* LiF surface with (100) orientation, ligand transfer F* + BFCl2 → Cl* + BF2Cl, which hands Cl to a top Li atom (originally bonded to 5 F), 1.18 nm² cell: HSE06-D3(BJ)//r2SCAN+rVV10 (remark: r2SCAN+rVV10 missed its lab check on barriers; a higher saddle may lie on the way; a lower path may exist; the saddle covers only a later part of the step) activation energy from the adsorbed state 0.56 eV, relative energy of the transition state, with the separated reactants as zero -0.52 eV